First-principles data

* Cr2F3Cl3, sheet: PBE+U (remark: doubtful) VBM depth below vacuum 7.55 eV
* Hf2PSeSCl, 2D sheet: DFT-PBE (remark: doubtful) CBM depth below vacuum 5.03 eV
* ordered Mg0.5Cd0.5Sc2Al (R-3m, #166), neutral antisite aluminum on the cadmium sublattice, 32-atom cell, from the pure elements: PET-MAD-S 1.6 (machine-learned potential) energy of formation -0.23 eV
* erlichmanite (OsS2): DFT-HSE06 calculated largest energy gap near the Fermi level 0.677 eV, calculated energy of the lowest unoccupied state relative to the highest occupied state 0.677 eV [expt.: optical gap = 2.0 eV (298 K)]
* ordered Sn0.5Ge0.5Bi2Te4 (C2/m, #12), 2D sheet, 1 layer: HSE06@PBE VBM depth below vacuum 5.12 eV
* As (Cmce), sheet, 2 layers: DFT (LDA) density of states within about 0.2 eV of the Fermi energy 0.097 states/eV per atom
* Fe2CoNiB4 (Pm, #6), gallium replacing iron (site 2 of 2), 12.5% Ga: DFT-PBEsol density of states within about 0.4 eV of the Fermi energy 0.481 states/eV per atom, electron spin polarization in an energy window around EF -5.80 %, total spin moment per cell 0.858 Bohr magnetons, maximum local spin moment 0.409 Bohr magnetons
* BaSrSbVO6 (Pm): revPBE heat of formation -2.28 eV/atom